Crystal & Space group & Theory & Result \\
\hline
MgMnFeS3 & P4/nmm & r²SCAN+rVV10 & magnetization M 0.00 μ_B/atom \\
Cs4Cu3AuTe14Se2 & P1 & r²SCAN+rVV10 & calculated band-gap energy 0.50 eV \\
LuZrCN & R3m & r2SCAN & density ρ 9.19 g/cm^3; formation energy with respect to competing phases 99 meV/atom; cohesive energy (E$_{coh}$) 7.04 eV per atom; density of states at the Fermi energy 0.08 per eV per atom \\
Cu4BeO5 & I-4m2 & r²SCAN+U & maximum atomic magnetic moment μ$_{max}$ 0.65 μB; net magnetization 0.00 T; E(lowest non-FM order) − E(FM) -22 meV per magnetic atom \\
Pb$_2$Sb$_2$Te$_3$ & R-3m & rev-vdW-DF2 & magnetization M 0.00 μ_B/atom \\
Mn$_5$Ir$_3$Pd$_4$ & P4/mmm & r2SCAN & density ρ 12.38 g/cm^3; formation energy with respect to competing phases 189 meV/atom; cohesive energy (E$_{coh}$) 4.77 eV per atom; density of states at the Fermi energy 0.74 per eV per atom \\
BaGa$_3$SbO$_5$ & P1 & r2SCAN & formation energy -2.02 eV per atom \\
IrO$_3$ & Fd-3m & r2SCAN & magnetization M 0.00 μ_B/atom \\